{"formula": "alpha-quartz SiO2", "sg": "P3221", "case": "Tc on Si's site, charge +2, spin 1/2, about C2 symmetry, nucleus: O with 1 Si at 1.74 Å and 1 Tc at 1.74 Å, 1.74 Å from the atom with the most spin, mean of 2 alike", "xc": "PBEsol on HSE06 geometries", "¹⁷O A_iso [MHz]": -3.71, "¹⁷O dipolar hyperfine coupling T (A∥ = a_iso + 2T) [MHz]": -18.6, "eQV_zz/h at the ¹⁷O nucleus [MHz]": -4.23, "Voronoi atomic spin population ρ [electrons]": 0.105}
{"formula": "monoclinic HfO2", "sg": "P2_1/c, monoclinic", "case": "phosphorus substituting for oxygen, charge 0, spin 1/2, on the O site with 3 Hf at a mean 2.08 Å, about C1 symmetry, nucleus: O with 3 Hf at 2.06 to 2.15 Å, 3.12 Å from the atom with the most spin", "xc": "DD-PBE0 on HSE06 geometries", "remark": "this charge is never the stable one", "¹⁷O A_iso [MHz]": -8.59, "¹⁷O dipolar hyperfine coupling T (A∥ = a_iso + 2T) [MHz]": -3.16, "eQV_zz/h at the ¹⁷O nucleus [MHz]": -0.78, "Voronoi atomic spin population ρ [electrons]": 0.028}